Calculated properties

Crystal  Method  Remark  Adsorption energy, with more negative values meaning stronger binding [eV]
HCl(ads) on the mixed Ni–Si termination of NiSi(010) (unit cell edges b < a < c)  RPBE//rev-vdW-DF2  the same calculation in rev-vdW-DF2 missed its lab check  0.13